First-principles data

Compound  Theory  Remark  Resistance–area product (RA) [fΩ m²]  R̄ (incident from (3 -2 5) grain) [%]  R̄ (incident from (-4 1 -5) grain) [%]  Ballistic Landauer conductance per unit area [×10¹⁵ S/m²]
asymmetric (3 -2 5)/(-4 1 -5) GB with 96° misorientation in MnP-type NiSi  r2SCAN + Landauer transport  this method missed its lab check on pure metals' clean boundaries; a lower structure may exist; may not be converged  2.10  55.5  56.6  0.2669